[DFT (r2SCAN)] orthorhombic Sn3Pd [Cmce, no. 64], ISPIN = 1: ΔHf = -0.19 eV/atom
[r2SCAN+rVV10] ZrCuSiP [P4/nmm]: total magnetic moment per atom = 0.00 μB/atom
[r2SCAN+rVV10] Li3BN2 [I4/mmm]: calculated bandgap = 1.79 eV
[DFT (r2SCAN)] tetragonal Pt2Sc5Sb [I4/mcm, no. 140]: volume per atom = 21.1 Å^3/atom